formula  space group  system  theory  remark  result  experiment
SrMgAuGa  R3m  -  rVV10  -  volume 25.8 Å³ per atom  -
C₂BiO₃  C2/m  ε_biax = -2.4% in the (100) plane  r2SCAN+D3(BJ)  -  lowest optical phonon at the zone centre (negative if imaginary) 30.59 cm⁻¹  -
Zr₂VN₃  Amm2  lattice fixed to that of Nb₂VN₃  r²SCAN  -  electron-phonon coupling constant λ 0.484; electrons' mean free path at 300 K 4.281 nm  -
Cd₄SnSe₂Te₃  R3m  -  r²SCAN  -  volume 26.6 Å³ per atom  -
CuInGeO4  I-4  -  PBEsol+U  -  density of states within about 0.2 eV of the Fermi level 0.553 states/eV per atom  -
A-type lutetia  P3̄m1  -  r²SCAN  -  static dielectric constant 19.7  Lu2O3 (Ia-3): static permittivity = 12.9 (polycrystal, 298 K)
Ba₂LaSbO₆  C2/m  -  GGA-PBEsol  -  calculated smallest direct gap 4.016 eV  -
Bi4Al3GaO12  P-1  on the lattice of Y4Al3GaO12  SevenNet-0 (machine-learned potential)  -  lowest optical phonon at the zone centre (negative if imaginary) 60.47 cm⁻¹  -
Ta₂GaC  R3m  -  rev-vdW-DF2  without LO-TO splitting  highest zone-center phonon 659 cm⁻¹  -
Ca₂AlGaSb₂O₁₀  C2  -  EV93  -  mean electronic relative permittivity 3.389; long-wavelength refractive index (mean over directions) 1.841  -
CsKAg₂Te₂  P3̄m1  -  DFT-LDA  -  volume 31.5 Å³ per atom  -
VFeIrPt  Pmmm  -  r²SCAN  doubtful  magnetic moment 0.43 μB per atom  -
Cs3RbAu2P2  Pm  -  PBEsol+U  -  electron effective mass 0.38 electron masses  -
zincblende magnesium selenide  -  +3% biaxial strain in (110), no Poisson relaxation  TASK  -  calculated smallest direct gap 4.734 eV  unstrained MgSe (zincblende, F-43m): band gap = 4.0 eV
TiCrNiAl  F4̄3m  -  HSE03  doubtful: the gap is so narrow that the bands may be crossed or inverted  calculated band gap 0.06 eV  -
AlSe  C2/m  -  r2SCAN+D3(BJ)  -  density 3.359 g/cm³; mean distance to the nearest neighbour 2.449 Å; lattice constant a 10.13 Å; lattice constant b 3.751 Å; β of the conventional cell 105.8 °; shortest distance from Al to another atom 2.449 Å  -
La₄Pt₄SbP₃  Imm2  lattice fixed to that of La₄Pt₄SbAs₃  r²SCAN  -  density of states within about 0.4 eV of the Fermi level 0.340 states/eV per atom  -
Sr2Ti2SnO8  C2/m  -  MACE-MPA-0 (machine-learned potential)  -  volume 14.3 Å³ per atom  -
Ba2AgCu  R3m  -1% biaxial strain in the (11-20) plane  HSE  -  density of states within about 0.2 eV of the Fermi level 0.594 states/eV per atom; mean Fermi velocity 4.353 10⁵ m/s; energy relative to the unstrained cell 0.745 meV/atom; mean in-plane stress, positive in tension -0.296 GPa  -
ordered Ge₀.₂₅Si₀.₇₅C  P4̄m2  +3% axial strain in the [001] direction  LDA+SOC  -  calculated smallest direct gap 1.556 eV  -
Pb₂SiGe₂  Cm  -  r²SCAN  -  lowest optical phonon at the zone centre (negative if imaginary) 13.37 cm⁻¹  -
Ca₂AsI  R3̄m  -  HSEsol  -  calculated smallest direct gap 2.486 eV  -
Au5Sn  R32  +1.5% uniaxial strain along [0001], other dimensions held  PBEsol+D3(BJ)  -  density of states within about 0.2 eV of the Fermi level 0.278 states/eV per atom  -
Ag2CaPbCl6  R3  -  GGA-PBEsol  -  static dielectric constant 11.3  -